Computed values

| crystal | space group | case | functional | surface energy [J/m²] |
|---|---|---|---|---|
| AuGe4(010) surface | Ccce, No. 68 | another termination | r2SCAN | 0.6 |
| Al3ScN4(124) surface | Amm2, No. 38 | - | r2SCAN | 1.9 |
| MnCd4Te5(110) surface | I-4, No. 82 | - | r2SCAN | 0.3 |
| Nb2CuSi2 | P4/mbm | (210) surface | r2SCAN | 1.9 |
| Rh3LaP(111) surface | P4mm, No. 99 | - | r2SCAN | 1.5 |
| Ga2Pr2I(0001) surface | P63/mmc, No. 194 | - | r2SCAN+rVV10 | 0.7 |
| Rb3TeSe2 | P-62m | (10-10) surface | r2SCAN+rVV10 | 0.3 |
| cotunnite-type CaH2(011) surface | - | - | r2SCAN+rVV10 | 0.8 |